DFT results

We ran LDA on Heusler TiCu₂Al and found that its calculated E_gap is 0.0 eV.

When the (11-20) surface of CsSnSb in P6₃mc (4.5 Å thick film) is calculated with HSE06, the calculated E_gap is 1.3 eV.

We ran HSE06 on the (100) surface of Ta₄AlGe in I422 (9.4 Å thick film) and found that its calculated E_gap is 0.0 eV.

We ran PBEsol on the (11-20) surface of ZnMoN2 in P63mc (4.3 Å film) (remark: doubtful: the gap is so narrow that the bands may be crossed or inverted) and found that its calculated E_gap is 0.0 eV.

We ran r2SCAN on the (101) surface of Zr₄PtSi in P4/mcc (8.3 Å thick film) and found that its calculated E_gap is 0.0 eV.

When Ba₄Sr₄CuAg₃Sb₄ in P-43m is calculated with revPBE0, the calculated E_gap is 1.1 eV.

We ran PBEsol+DMFT on the (11-20) surface of HfNiP in P6₃/mmc (3.7 Å thick film) and found that its calculated E_gap is 0.0 eV.

When the (110) surface of MgPdAuZn in F-43m (6.6 Å thick film) is calculated with LDA, the calculated E_gap is 0.0 eV.

We ran LDA on the (100) surface of AuAsO₄ in I-4 (15.1 Å thick film) and found that its calculated E_gap is 1.6 eV.

Experimentally, Co2B (I4/mcm) has a band gap of 0 eV (a metal, no gap). We ran MS2 on Co₂B in I4/mcm and found that its calculated E_gap is 0.0 eV.

We ran OFR2 on InGaSe2 in Pmma and found that its calculated E_gap is 0.8 eV.

We ran HISS+SOC on the (11-20) surface of RaSnF6 in R-3 (3.8 Å film) and found that its calculated E_gap is 8.8 eV.

We ran HSE06 on the (110) surface of YB₆ in Pm-3m (5.8 Å thick film) and found that its calculated E_gap is 0.0 eV.

We ran EV93 on a (10-10)-oriented slab of Mn₂AlO₆ (about 8 Å thick, orientation given in the ordered crystal's axes, with chromium in place of the outermost manganese) and found that its calculated E_gap is 1.1 eV.

We ran HISS on the (100) surface of SrIn₅ in Cmmm (7.0 Å thick film) and found that its calculated E_gap is 0.0 eV.

We ran HSE06 on the (11-20) surface of InGaNAs in R3m (3.7 Å thick film) and found that its calculated E_gap is 2.2 eV.

We ran HSE12s on SrAg₂Al₂ in P4/nmm and found that its calculated E_gap is 0.0 eV.

We ran HSE06 on the (110) surface of Pb₃SnSe₄ in P4/mmm (9.1 Å thick film) and found that its calculated E_gap is 0.9 eV.

We ran HSE06 on the (001) surface of CuZn₂P₂O₈ in P-1 (12.3 Å thick film) and found that its calculated E_gap is 3.8 eV.

When MnCuFeGe₃ in Imma is calculated with PBEsol, the calculated E_gap is 0.0 eV.

When the (101) surface of FeRh₂Al₃ in P4/mmm (8.3 Å thick film) is calculated with PBEsol+DMFT, the calculated E_gap is 0.0 eV.

When tetragonal CsPbBr₃ is calculated with PBEsol+D3(BJ), the calculated E_gap is 1.7 eV.

When the (100) surface of In2Sn5 in Immm (8.4 Å film) is calculated with HSE06, the calculated E_gap is 0.0 eV.

When the (010) surface of YNb₂O₆ in C2/m (3.8 Å thick film) is calculated with PBEsol+DMFT, the calculated E_gap is 0.0 eV.

In experiments on CdCl2 (phase not stated), the band gap is 6.7 eV (35 K, approximate, onset of interband transition above exciton peak, reflectance). When CdCl₂ in Fdd2 is calculated with HSE06 (remark: doubtful: it relaxed to a cell whose proportions differ from the given one's by over 8%), the calculated E_gap is 4.9 eV.

When VSb₃Se₈ in R-3m is calculated with r2SCAN+D3(BJ), the calculated E_gap is 0.0 eV.

When BaPdInGa in R3m is calculated with rMS-RPBEl, the calculated E_gap is 0.0 eV.

When the (10-11) surface of RhPt₂Ga₂ in P-3m1 (8.8 Å thick film) is calculated with HSE12, the calculated E_gap is 0.0 eV.

We ran sX-LDA on the (100) surface of TlAlPo₂ in I4/mcm (8.6 Å thick film) and found that its calculated E_gap is 0.8 eV.

When Y₅Sn₃ in I4/mcm is calculated with optPBE-vdW, the calculated E_gap is 0.0 eV.

When MoCo3Si5 in P3m1 is calculated with HSE06, the calculated E_gap is 0.0 eV.

We ran WC on In5PAs4 in I4/mmm and found that its calculated E_gap is 0.0 eV.